Computed values

formula, space group, method, result
monoclinic NaCd2AlSe3S, Cm, r²SCAN, average of the 4 shortest interatomic distances from the Al site 2.354 Å
LuNi4Sn, F-43m, HSE12s, average DOS within approximately ±0.2 eV of the Fermi level 0.478 states/eV per atom